Calculated properties

[MN12-SX] Pd2SrZr (space group P4/mmm), -1.5% biaxial strain in (001), no Poisson relaxation: calculated band gap = 0.00 eV
[LDA] CsK3O6Pb4 (space group R3): hole mass (harmonic mean over directions) = 0.292 m_e, energy of mixing from K2Pb2O3 and Cs2Pb2O3 in the I213 structure = 14.48 meV/atom
[PBEsol] HfIn3Ti2 (space group P-3m1): elastic constant C33 = 187.7 GPa, elastic constant C44 = 26.02 GPa, Poisson's ratio (Hill average) = 0.356, longitudinal speed of sound in a polycrystal = 4.008 km/s, transverse speed of sound in a polycrystal = 1.896 km/s, elastic Debye temperature = 235.4 K
[r2SCAN0] As2BrCa4I (space group R-3m), +3% [11-20]/[1-100] shear strain: calculated smallest direct gap = 3.263 eV
[PET-OMAD-S+D3(BJ) (machine-learned potential)] Al3InPSb3 (space group R3m) (remark: without LO-TO splitting): top optical phonon = 426 cm-1
[r²SCAN] F6PdTl2 (space group Fm-3m), -1.5% [110] uniaxial strain: calculated band gap = 1.93 eV
[r²SCAN] Sr2MgPbS4 (space group P2/m): hole mass (harmonic mean over directions) = 0.604 m_e
[LDA] In3Al3As2Sb4 (space group P3m1): volume = 29.0 Å³/atom
[Stillinger-Weber (force field)] S2SeTeZn4 (space group Pm), +1.6% [100] uniaxial strain: volume = 23.1 Å³/atom
[PBEsol] C3Si2Ti (space group I-4m2) (remark: without LO-TO splitting): top optical phonon = 823 cm-1
[r²SCAN] rock salt magnesium selenide: lattice constant a = 5.472 Å, density = 4.186 g/cm³, mean distance to the nearest neighbour = 2.736 Å, mean distance from Mg to its 6 nearest neighbours = 2.736 Å; vs experimental value: a = 5.45 Å (rock-salt, 298 K), density 4.2 g/cm³ (rock salt)
[LDA] Ge2O8TiZr (space group Immm): volume = 10.3 Å³/atom
[r²SCAN] Mg6GeO8 (space group Fm-3m), -4.5% biaxial strain in the (001) plane, other dimensions held: calculated band gap = 5.68 eV
[PBEsol] Mg5P4Sr (space group P-3m1): calculated band gap = 1.11 eV
[LDA] ZrSn2Ga (space group I4/mmm): volume = 20.5 Å³/atom
[PBEsol] Se2SnTe2Ti (space group C2): volume = 31.1 Å³/atom